First-principles data

rev-vdW-DF2//r²SCAN+rVV10 gives the reaction Ru(C6H6)(chd) → Ru(C6H6)* + chd (Ru(C6H6)(chd) = (benzene)(1,3-cyclohexadiene)ruthenium) on TiN(111) covered by a complete O layer continuing the N sublattice, with H on one third of the O atoms (simulation cell cross-section 0.93 nm²) (remark: r2SCAN+rVV10 missed its lab check on barriers; crowded by its periodic images; its electronic state is in doubt) an Ea from the adsorbed state of 2.75 eV and a transition-state energy relative to the separated reactants of 1.93 eV.
optB88-vdW//r²SCAN+rVV10 predicts that the reaction Mo(CO)6 → Mo(CO)5* + CO on clean a-HfO2 surface (simulation cell cross-section 1.19 nm²) (remark: not checked against measurements; one patch of a glass that a learned potential made) has a ΔE_rxn (separated reactants → adsorbed products) of -0.77 eV, a net reaction energy with reactants and products at infinite separation of -0.53 eV and a gaseous product desorption energy of 0.24 eV.
transition-state theory on rev-vdW-DF2//r²SCAN+rVV10 predicts that bis(acetylacetonato)dioxomolybdenum adsorbed on a full inhibitor layer of aniline (bound by aniline → C6H6N* + ½ H2; 2.7 per nm²) on clean W(110) (simulation cell cross-section 1.48 nm²) (remark: not checked against measurements; with estimated vibrations) has an Arrhenius activation energy of molecular desorption at 250 °C of 2.43 eV, a log10(k_des/s⁻¹) for molecular desorption at 150 °C of -6.1, a log10(k_des/s⁻¹) for molecular desorption at 250 °C of -0.5 and a log10(k_des/s⁻¹) for molecular desorption at 350 °C of 3.2.
transition-state theory on rev-vdW-DF2//r²SCAN+rVV10 predicts that dimethylbis(methylcyclopentadienyl)hafnium adsorbed on clean Cu(111) (simulation cell cross-section 1.48 nm²) (remark: this method missed its lab check on desorption) has an Arrhenius activation energy of molecular desorption at 250 °C of 0.79 eV, a log10(k_des/s⁻¹) for molecular desorption at 150 °C of 7.6, a log10(k_des/s⁻¹) for molecular desorption at 250 °C of 9.4, a log10(k_des/s⁻¹) for molecular desorption at 350 °C of 10.6 and a log10(k_des/s⁻¹) for molecular desorption at 450 °C of 11.5.
transition-state theory on HSE06-D3(BJ)//r²SCAN+rVV10 predicts that the reaction Mo(CO)2(NO)* + H2 → Mo(CO)(NO)(H2)* + CO on amorphous SiO2 with 4.1 OH per nm², carrying the product of O-H* + Mo(MeCp)(CO)2(NO) → O-Mo(CO)2(NO)* + MeCpH (1.45 nm² periodic slab, gas held at 10 Pa) (remark: not checked against measurements; one patch of a glass that a learned potential made; the saddle may be that of another motion; the slab has a lower form) has a log10 of the site-normalised net rate (s⁻¹) at 150 °C, parallel reactions not considered of -11.6, a log10 of the site-normalised net rate (s⁻¹) at 250 °C, parallel reactions not considered of -8.7, a log10 of the site-normalised net rate (s⁻¹) at 350 °C, parallel reactions not considered of -6.8 and a log10 of the site-normalised net rate (s⁻¹) at 450 °C, parallel reactions not considered of -5.4.
transition-state theory on r²SCAN+rVV10 predicts that MoCl5 adsorbed on clean Ru(10-10) (0.92 nm² periodic slab, gas held at 10 Pa) (remark: r2SCAN+rVV10's magnetism here may be an artefact) has a log10(equilibrium coverage) of the molecularly adsorbed species at 250 °C, as a fraction of sites and with reactions neglected of 0.0.
r²SCAN+rVV10 predicts that bis(ethylcyclopentadienyl)ruthenium adsorbed on a full inhibitor layer of butanethiol (bound by BuSH → C4H9S* + ½ H2; 6.5 per nm²), less one molecule per cell, on bare NiAl(110) (0.92 nm² cell) (remark: not checked against measurements; the reference layer relaxed to a lower form) has a molecular E_ads, negative for exothermic adsorption of -0.76 eV.